Computed values

ωB97M-V/SMD//B3LYP-D4 gives the second transition state (TS2) in the mechanism by which H3PO4 cleaves the Ti–O bond of Ti(OH)F2-OTi(OH)3 (a cluster representing TiO2) in water (3 further explicit waters, etchant at 1 mol/L, a path on which the metal first binds the new group; at this point: Ti-O forms) a Ti-O Wiberg bond order (bond to the leaving group) of 1.04, an intrinsic atomic orbital charge on the central Ti of 1.58 e, an intrinsic atomic orbital charge on the leaving O of -0.67 e and a Ti-O Wiberg bond order (forming bond) of 0.07.
ωB97M-V/SMD//B3LYP-D4 gives the third intermediate in the aqueous cleavage of the Ti-O bond of Ti(OH)3-OTi(OH)3 (a cluster model of TiO2) by HF2⁻ with NH4⁺ (3 further explicit waters, etchant at 1 mol/L, its parts already together, a path on which the metal first binds the new group; at this point: with the bond whole and a new group other than water on the metal) a Ti-O Wiberg bond order (bond to the leaving group) of 0.46, an intrinsic atomic orbital charge on the central Ti of 1.46 e and an intrinsic atomic orbital charge on the leaving O of -0.83 e.
ωB97M-V/SMD//B3LYP-D4 gives the first transition state in the aqueous cleavage of the Ti-O bond of Ti(OH)3-OTi(OH)3 (a cluster model of TiO2) by NH2OH (by its O) (3 further explicit waters, etchant at 1 mol/L, a path on which the metal first binds the new group; at this point: Ti-O forms and H transfer) a Ti-O Wiberg bond order (bond to the leaving group) of 1.18, an intrinsic atomic orbital charge on the central Ti of 1.47 e, an intrinsic atomic orbital charge on the leaving O of -0.78 e and a Ti-O Wiberg bond order (forming bond) of 0.12.
ωB97M-V/SMD//B3LYP-D4 predicts that the third transition state in the aqueous cleavage of the Ti-O bond of Ti(OH)F2-OTi(OH)3 (a cluster model of TiO2) by H2O2 (keeping its O-O bond) (3 further explicit waters, etchant at 1 mol/L, a path on which the metal first binds the new group; at this point: 2 H transfers) has a Ti-O Wiberg bond order (bond to the leaving group) of 1.2, an intrinsic atomic orbital charge on the central Ti of 1.52 e and an intrinsic atomic orbital charge on the leaving O of -0.72 e.
ωB97M-V/SMD//B3LYP-D4 gives the second transition state of F⁻ attack on the TiO2 model cluster Ti(OH)3-OTi(OH)3 in aqueous solution (Ti–O cleavage pathway) (2 further explicit waters, etchant at 1 mol/L, a path on which the metal first binds the new group; at this point: Ti-O breaks) a Ti-O Wiberg bond order (bond to the leaving group) of 0.08, an intrinsic atomic orbital charge on the central Ti of 1.54 e and an intrinsic atomic orbital charge on the leaving O of -0.77 e.